Simulation summary

formula & symmetry & method & V/N [Å^3/atom] \\
\hline
Pd-In-Hf compound Pd$_{2}$InHf & Cmmm, #65 & SevenNet-0 (machine-learned potential) & 18.6 \\